First-principles data

- CrVO4-type O₄PTi in #63, absolute temperature 600 K: r2SCAN+U lattice thermal conductivity within one 100 nm grain (a) 7.8 W/(m K), lattice thermal conductivity within one 100 nm grain (b) 5.2 W/(m K), lattice thermal conductivity within one 100 nm grain (c) 6.0 W/(m K)
- Gd2Si2O7 in C2/m, at 600 K: DFT (r2SCAN) lattice thermal conductivity within one 100 nm grain (a) 3.4 W/(m K), lattice thermal conductivity within one 100 nm grain (b) 1.7 W/(m K), lattice thermal conductivity within one 100 nm grain (c) 2.3 W/(m K)
- CmTeCl in #129, absolute temperature 600 K: r2SCAN+rVV10 lattice thermal conductivity within one 100 nm grain (a) 1.7 W/(m K), lattice thermal conductivity within one 100 nm grain (b) 1.7 W/(m K), lattice thermal conductivity within one 100 nm grain (c) 0.95 W/(m K)
- gadolinium vanadium oxide (GdVO₄) in #125, absolute temperature 300 K: DFT (r2SCAN) lattice thermal conductivity within one 100 nm grain (a) 4.7 W/(m K), lattice thermal conductivity within one 100 nm grain (b) 4.7 W/(m K), lattice thermal conductivity within one 100 nm grain (c) 4.9 W/(m K)
- SmOF in Pnma, at 300 K: DFT (r2SCAN) lattice thermal conductivity within one 100 nm grain (a) 1.7 W/(m K), lattice thermal conductivity within one 100 nm grain (b) 2.2 W/(m K), lattice thermal conductivity within one 100 nm grain (c) 1.9 W/(m K)
- yttrium bismuth telluride (YBiTe₃) in #11, absolute temperature 300 K: r2SCAN+rVV10 lattice thermal conductivity within one 100 nm grain (a) 0.60 W/(m K), lattice thermal conductivity within one 100 nm grain (b) 1.4 W/(m K), lattice thermal conductivity within one 100 nm grain (c) 0.64 W/(m K)
- Cu2HgSnSe2S2 in Fmm2, at 300 K: DFT (r2SCAN) lattice thermal conductivity within one 100 nm grain (a) 1.1 W/(m K), lattice thermal conductivity within one 100 nm grain (b) 1.1 W/(m K), lattice thermal conductivity within one 100 nm grain (c) 0.72 W/(m K)
- alpha-LiGaO2 in R-3m, at 300 K: DFT (r2SCAN) lattice thermal conductivity within one 100 nm grain (a) 10 W/(m K), lattice thermal conductivity within one 100 nm grain (b) 10 W/(m K), lattice thermal conductivity within one 100 nm grain (c) 4.2 W/(m K)
- Ni2FeNbO6 in R3, at 600 K: r2SCAN+U lattice thermal conductivity within one 100 nm grain (a) 3.3 W/(m K), lattice thermal conductivity within one 100 nm grain (b) 3.3 W/(m K), lattice thermal conductivity within one 100 nm grain (c) 3.2 W/(m K)
- FO₃VZn in #11, absolute temperature 300 K: DFT (r2SCAN) lattice thermal conductivity within one 100 nm grain (a) 1.8 W/(m K), lattice thermal conductivity within one 100 nm grain (b) 2.7 W/(m K), lattice thermal conductivity within one 100 nm grain (c) 2.2 W/(m K)
- gadolinium gold oxide (Gd₃AuO₆) in #2, absolute temperature 300 K: DFT (r2SCAN) lattice thermal conductivity within one 100 nm grain (a) 3.6 W/(m K), lattice thermal conductivity within one 100 nm grain (b) 3.8 W/(m K), lattice thermal conductivity within one 100 nm grain (c) 3.0 W/(m K)
- CaCuGe₂O₆ in #14, absolute temperature 300 K: DFT (r2SCAN) lattice thermal conductivity within one 100 nm grain (a) 2.7 W/(m K), lattice thermal conductivity within one 100 nm grain (b) 2.5 W/(m K), lattice thermal conductivity within one 100 nm grain (c) 3.4 W/(m K)
- RbKTl2O2 in Cm, at 300 K: DFT (r2SCAN) lattice thermal conductivity within one 100 nm grain (a) 0.58 W/(m K), lattice thermal conductivity within one 100 nm grain (b) 2.2 W/(m K), lattice thermal conductivity within one 100 nm grain (c) 1.0 W/(m K)
- La₈O₈SeTe₃ in #123, absolute temperature 300 K: DFT (r2SCAN) lattice thermal conductivity within one 100 nm grain (a) 6.4 W/(m K), lattice thermal conductivity within one 100 nm grain (b) 6.4 W/(m K), lattice thermal conductivity within one 100 nm grain (c) 1.4 W/(m K)
- Zn5TeSe4 in I-4m2, at 300 K: DFT (r2SCAN) lattice thermal conductivity within one 100 nm grain (a) 6.4 W/(m K), lattice thermal conductivity within one 100 nm grain (b) 6.4 W/(m K), lattice thermal conductivity within one 100 nm grain (c) 3.6 W/(m K)
- Cs3BP2 in C2/c, at 300 K: r2SCAN+rVV10 lattice thermal conductivity within one 100 nm grain (a) 0.49 W/(m K), lattice thermal conductivity within one 100 nm grain (b) 0.34 W/(m K), lattice thermal conductivity within one 100 nm grain (c) 0.46 W/(m K)
- rubidium lead oxide (Rb₄PbO₄) in #2, absolute temperature 300 K: DFT (r2SCAN) lattice thermal conductivity within one 100 nm grain (a) 0.81 W/(m K), lattice thermal conductivity within one 100 nm grain (b) 0.66 W/(m K), lattice thermal conductivity within one 100 nm grain (c) 0.70 W/(m K)
- potassium molybdenum oxide (K₂Mo₂O₇) in #2, absolute temperature 300 K: DFT (r2SCAN) lattice thermal conductivity within one 100 nm grain (a) 0.67 W/(m K), lattice thermal conductivity within one 100 nm grain (b) 1.1 W/(m K), lattice thermal conductivity within one 100 nm grain (c) 0.75 W/(m K)
- hafnium zirconium platinum antimonide (HfZr₂Pt₄Sb₄) in #121, absolute temperature 300 K: DFT (r2SCAN) lattice thermal conductivity within one 100 nm grain (a) 4.2 W/(m K), lattice thermal conductivity within one 100 nm grain (b) 4.2 W/(m K), lattice thermal conductivity within one 100 nm grain (c) 3.9 W/(m K)
- La₄MnOS₆ in #186, absolute temperature 300 K: DFT (r2SCAN) lattice thermal conductivity within one 100 nm grain (a) 0.50 W/(m K), lattice thermal conductivity within one 100 nm grain (b) 0.50 W/(m K), lattice thermal conductivity within one 100 nm grain (c) 0.69 W/(m K)
- ordered Cd₀.₅Zn₀.₅Se in #160, absolute temperature 300 K: r2SCAN+rVV10 lattice thermal conductivity within one 100 nm grain (a) 3.5 W/(m K), lattice thermal conductivity within one 100 nm grain (b) 3.5 W/(m K), lattice thermal conductivity within one 100 nm grain (c) 2.7 W/(m K)
- ordered MnSe₁.₅S₀.₅ in #6, absolute temperature 300 K: r2SCAN+rVV10 (remark: metallic, and in good metals electrons carry most of the heat; the lattice part leaves out scattering by electrons, so may be too high) lattice thermal conductivity within one 100 nm grain (a) 12 W/(m K), lattice thermal conductivity within one 100 nm grain (b) 15 W/(m K), lattice thermal conductivity within one 100 nm grain (c) 1.1 W/(m K)
- CaP2S6 in C2/c, at 300 K: DFT (r2SCAN) lattice thermal conductivity within one 100 nm grain (a) 0.76 W/(m K), lattice thermal conductivity within one 100 nm grain (b) 0.71 W/(m K), lattice thermal conductivity within one 100 nm grain (c) 1.5 W/(m K)
- platinum phosphide (PtP₂) in #58, absolute temperature 600 K: DFT (r2SCAN) lattice thermal conductivity within one 100 nm grain (a) 13 W/(m K), lattice thermal conductivity within one 100 nm grain (b) 15 W/(m K), lattice thermal conductivity within one 100 nm grain (c) 21 W/(m K)